Calculated properties

compound & symmetry & case & functional & remark & surface formation energy [J/m²] \\
\hline
Ag3Al & C2/m & (100) surface, 4.0 Å film & DFT (LDA) & doubtful: it includes the strain energy of another functional's geometry & 1.29 \\